DFT results

F-43m GaN(111)A on F-43m BP(111)B, fit 3 by HSE (remark: not checked against measurements) → band offset VBM(GaN) − VBM(BP) -1.81 eV, band offset CBM(GaN) − CBM(BP) -0.74 eV
P-4m2 InGaP2(001) [zincblende (100)] on Pmc21 InGaN2(100) [wurtzite (11-20)] by r2SCAN+rVV10 with HSE06 band edges → band offset VBM(InGaP2) − VBM(InGaN2) 0.23 eV, band offset CBM(InGaP2) − CBM(InGaN2) 0.41 eV